Computed values

rev-vdW-DF2//r2SCAN+rVV10 predicts that the reaction O-H* + MoO2Cl2 → O-MoO2Cl* + HCl (first ligand exchange) on hydroxylated monoclinic HfO2(001) with 7.6 bridging OH/nm² (1.06 nm² surface cell) (remark: not checked against measurements) has an adsorption energy before reaction (negative if bound) of -1.66 eV, a reaction energy (from the separated reactants to the separated products) of -1.16 eV, a reaction energy (from the separated reactants to the adsorbed products, before desorption) of -1.52 eV and a desorption energy of the gaseous product of 0.36 eV.

r2SCAN+rVV10 gives the reaction SiHCl3(g) → SiHCl2* + Cl* (dissociative adsorption) at the two atoms of the upper terrace's last dimer (bare Si and bare Si) on stepped silicon (001)-(2×1) surface, rebonded SB edge structure, all other surface sites capped by H (4.73 nm² surface cell) (remark: not checked against measurements; a bare dimer is flat rather than buckled in some state) an adsorption energy before reaction (negative if bound) of -0.34 eV and a reaction energy (from the separated reactants to the product) of -2.33 eV.